Calculated properties

compound & case & theory & remark & result \\
\hline
gaseous SnHI3 & name: hydridotriiodotin & binary-encounter-Bethe (BEB) theory on Hartree-Fock orbitals with an ωB97M-V threshold & not checked against measurements & Maxwellian-averaged ionization rate coefficient at an electron temperature of 2 eV 8.8e-16 m³/s; Maxwellian-averaged ionization rate coefficient at an electron temperature of 3 eV 6.7e-15 m³/s; Maxwellian-averaged ionization rate coefficient at an electron temperature of 5 eV 3.9e-14 m³/s; Maxwellian-averaged ionization rate coefficient at an electron temperature of 10 eV 1.7e-13 m³/s \\
Mn substituting for W at the coincidence interface of tetragonal WSi2(110) with Ti-terminated TiN(111) & one solute atom per 0.71 nm², matched at 4:9 surface cells, rotated by 0.2°, TiN strained by 1.2% and 0.4% & DFT-r2SCAN & not checked against measurements; an idealized interface, with no sites tried inside the TiN; the conductor would break within itself first & fracture-surface segregation energy of a substitutional solute relative to bulk WSi$_2$, solute on the WSi$_2$ side (negative if bound) -1.52 eV \\
the reaction SiH2Cl* → SiHCl* + H* on Co/Si-terminated CoSi(100) & - & optB88-vdW//rev-vdW-DF2 & the same calculation in rev-vdW-DF2 missed its lab check; the top lies below the separated reactants or products & reaction barrier measured from the adsorbed reactant 0.19 eV \\
gaseous InH3(NMe3) & name: trihydrido(trimethylamine)indium & binary-encounter-Bethe (BEB) theory on Hartree-Fock orbitals with an ωB97M-V threshold & not checked against measurements & peak electron-impact total ionization cross section (TICS) 15.5 Å²; electron energy at the ionization cross section maximum 75 eV \\
non-crystalline InGaZnO$_4$ & O atom (neighbours Ga at 1.83 Å (which has 4 O), Ga at 1.92 Å (3 O), In at 2.18 Å (6 O); 3.03 Å from the defect) at an O vacancy holding one H (charge -1; as H on metal; the missing O was bonded to 2 Ga and 1 Zn; nearest metals Ga at 1.6 Å, Zn at 1.6 Å, Ga at 1.9 Å, Zn at 3.6 Å and Ga at 3.8 Å) & LAK on r2SCAN geometries & such values missed their lab check; a learned potential made the glass; metals trap two of the electrons, and in HSE06 such forms are almost never as stable as charge +1; includes a lasting rearrangement of the glass & electric quadrupole coupling constant C_Q of the O-17 nucleus 5.92 MHz; quadrupolar asymmetry 0.16 \\
interstitial O in amorphous In-Ga oxide (In:Ga = 1:1) & at a site where it rests at charge 0 as a peroxide ion, with O bonded to In at 2.19 Å, In at 2.24 Å, Ga at 2.33 Å, and O bonded to Ga at 1.87 Å, In at 2.36 Å, Fermi level at the conduction band minimum, against ½O2 & HISS & a learned potential made the glass; not checked against measurements, and a related check on crystals missed; one site in one model & defect formation energy E^f[X^q] for q = 0 1.24 eV; defect formation energy E^f[X^q] for q = -2 -1.23 eV \\
the reaction C2H5* + O* → C2H4* + OH* on Ni(111) & - & RPBE//rev-vdW-DF2 & not checked against measurements & Δ$_r$E for separately adsorbed species 0.01 eV \\
the gas-phase ion-pair formation e⁻ + La(CF3)2 → La(CF3)⁺ (rearranged) + CF3⁻ + e⁻ & - & r2SCAN-D4//ωB97X-D3(BJ) & not checked against measurements; the neutral has a lower form & thermodynamic threshold (T = 0 K) 5.36 eV \\
CH2C(O)CHC(CH)O adsorbed on Ru(0001) precovered with 3.9 CO per nm² & 1.02 nm² cell & optB88-vdW//rev-vdW-DF2 & the same calculation in rev-vdW-DF2 missed its lab check on clean surfaces & reaction energy to form it from the gases CH$_4$, H$_2$O and H$_2$ 4.84 eV; change in adsorption energy relative to the clean surface (positive = weaker binding) 0.10 eV \\
amorphous In-Ga-Zn oxide (In:Ga:Zn = 1:3:2) & O atom (bonded to 1 In and 2 Ga at 1.84 to 2.24 Å), defect-free, quenched sample 5 & LAK on r2SCAN geometries & such values missed their lab check; a learned potential made the glass & electric quadrupole coupling constant C_Q of the O-17 nucleus 4.31 MHz \\
the gas-phase reaction Mo(C6H6)(CO)3 → Mo(C6H6)(CO)2 + CO & - & a collision-limit estimate on CCSD(T)//PBE0-D3(BJ) & not checked against measurements & log10 of the upper limit to the high-pressure-limit rate constant (s⁻¹) at 200 °C -4.7; log10 of the upper limit to the high-pressure-limit rate constant (s⁻¹) at 300 °C -0.7; log10 of the upper limit to the high-pressure-limit rate constant (s⁻¹) at 400 °C 2.1 \\
hydrogen-terminated Si(110) surface & reaction H* + H* → H2(g) (recombinative desorption) at two bonded surface atoms (Si-H and Ge-H), 1.25 nm² supercell & rev-vdW-DF2//r2SCAN+rVV10 & r2SCAN+rVV10 missed its lab check on barriers; a higher saddle may lie on the way; other bonds change too; the surface rearranged as it relaxed & activation energy barrier (E$_a$) 2.21 eV; reverse activation barrier measured from the adsorbed final state 0.75 eV \\
GaEt3 adsorbed on bare TiN(111), ending in Ti & coverage 1.08 per nm², reacted: split into GaC2H5 (on Ti), 2 × C2H2 (on Ti) and 6 × H (on Ti), 2 Ga-C and 6 C-H bonds opened & rev-vdW-DF2 & the same calculation in r2SCAN+rVV10 missed its lab check; other products may be lower & ΔE$_{ads}$, reactive, from the gas phase (exothermic < 0) -10.69 eV \\
gas-phase dissociative ionization e⁻ + CoCl2(NHMe2) → CoCl2⁺ + HNMe2 + 2 e⁻ & - & ωB97M-V//ωB97X-D3(BJ) & not checked against measurements & thermodynamic threshold (T = 0 K) 12.12 eV \\
amorphous In-Ga-Zn-O (In:Ga:Zn = 3:1:2) & O atom (bonded to 1 In and 2 Ga; 2.29 Å from the defect) at an O vacancy holding one H (charge -1; as H on metal; the missing O was bonded to 2 In, 1 Ga and 1 Zn; nearest metals Zn at 1.9 Å, Ga at 2.0 Å, In at 2.1 Å, In at 2.4 Å and Ga at 3.4 Å) & DFT-r2SCAN & not checked against measurements; a learned potential made the glass; it may ionize in a larger cell; metals trap two of the electrons, and in HSE06 such forms are almost never as stable as charge +1; without the cell's charged background, about 0.2 eV higher per unit of positive charge; with the core hole its sign may differ & initial-state ΔBE(O 1s) vs. the O mean in the defect-free film 0.58 eV; O 1s binding energy shift in the initial-state approximation, relative to the same atom without the defect 0.50 eV \\
substrate-free Hf$_{0.5}$Zr$_{0.5}$O$_2$ film with a thickness of 5 cation layers, cut parallel to the (111) plane of the polar Pca21 crystal & polar axis c, Hf and Zr in alternate planes, in-plane lattice relaxed, with areas as cut, with 1 × (OH⁻ added on the positive face and H⁺ added on the negative face) per 45 Å² cell & r2SCAN+rVV10 & not checked against measurements & lower principal in-plane strain from the bulk's lattice (positive if tensile) -2.66 %; higher principal in-plane strain from the bulk's lattice (positive if tensile) -0.29 %; energy gained by relaxing the in-plane lattice 21.1 meV per cation \\
Cl loss from adsorbed MoO(NH)Cl$_3$ to give MoO(NH)Cl$_2$* and Cl* on β-Mo$_2$N(001) with Mo/N termination & - & harmonic transition-state theory on r2SCAN+rVV10//rev-vdW-DF2 & the same calculation in rev-vdW-DF2 missed its lab check on barriers & log10 k$_{fwd}$ (s⁻¹) at 200 °C 12.1; log10 k$_{fwd}$ (s⁻¹) at 300 °C 12.2; log10 k$_{fwd}$ (s⁻¹) at 400 °C 12.3; base-10 logarithm of the per-site reverse rate constant in s⁻¹ at 300 °C and unit coverages 3.6 \\
amorphous In-Ga-Zn-O (In:Ga:Zn = 3:1:1) & O atom (bonded to 2 In and 2 Zn; to 1 In and 3 Zn without the defect; 1.76 Å from the defect) at an O vacancy (charge +2; the missing O was bonded to 2 In and 2 Zn; nearest metals In at 2.0 Å, Zn at 2.3 Å, Zn at 2.3 Å, In at 3.0 Å and Zn at 3.4 Å) & HSE06 on r2SCAN geometries & such values missed their lab check; a learned potential made the glass; includes a lasting rearrangement of the glass & electric quadrupole coupling constant C_Q of the O-17 nucleus 0.78 MHz \\
P42/nmc-phase Hf$_{0.5}$Zr$_{0.5}$O$_2$ whose cation sites are 3.12% Sr and whose O sites are 1.56% vacant, the vacancies compensating the dopant & epitaxially strained to the (111) plane of the polar phase at -2% biaxial strain, in its own lowest-energy orientation, single Zr$_{16}$Hf$_{15}$SrO$_{63}$ SQS & r2SCAN+rVV10 & the tetragonal cell is distorted, and is tetragonal only on average & Born effective charge Z* of Sr (average) 2.62 e; Born effective charge Z* of Hf (average) 5.22 e; Born effective charge Z* of Zr (average) 5.36 e; Born effective charge Z* of O (average) -2.65 e \\
interstitial Li atom in amorphous hydrogenated silicon nitride, a-SiN:H, containing 20 at.% H & Fermi level at the middle of the band gap & r2SCAN+rVV10 on r2SCAN geometries & not checked against measurements; the glass is a bond-switching model & equilibrium charge state 1 e \\
gas-phase EI fragmentation RuH$_2$(PF$_3$)$_2$ + e⁻ → [RuH(PF$_3$)$_2$]⁺ + H + 2e⁻ & - & r2SCAN-D4//ωB97X-D3(BJ) & not checked against measurements & thermodynamic threshold (T = 0 K) 9.98 eV \\
amorphous In-Ga-Zn-O (In:Ga:Zn = 2:1:1) & In atom (bonded to 5 O; 3.51 Å from the defect) at interstitial H (charge -1; as H on metal; nearest metals In at 1.8 Å, In at 1.9 Å, Ga at 2.8 Å, In at 3.4 Å and Ga at 3.5 Å) & DFT-r2SCAN & not checked against measurements; a learned potential made the glass; usually not the lowest form at this charge; without the cell's charged background, about 0.2 eV higher per unit of positive charge; with the core hole its sign may differ & initial-state ΔBE(In 1s) vs. the In mean in the defect-free film -0.11 eV; In 1s binding energy shift in the initial-state approximation, relative to the same atom without the defect 0.10 eV \\
gas-phase dissociative ionization e⁻ + SiCl2(NCMe) → SiCl(NCMe) + Cl⁺ + 2 e⁻ & NCMe: acetonitrile & B2GP-PLYP-D3(BJ)//ωB97X-D3(BJ) & not checked against measurements & thermodynamic threshold (T = 0 K) 17.00 eV \\
non-crystalline In$_2$O$_3$ & O atom (bonded to 4 In; 3.47 Å from the defect) at interstitial H (charge +1; as a hydroxyl; nearest metals In at 2.5 Å, In at 2.6 Å, In at 2.9 Å, In at 3.1 Å and In at 3.3 Å) & DFT-r2SCAN & such values missed their lab check; a learned potential made the glass; the structure isn't a minimum in HSE06 & electric quadrupole coupling constant C_Q of the O-17 nucleus 3.51 MHz; quadrupolar asymmetry 0.31 \\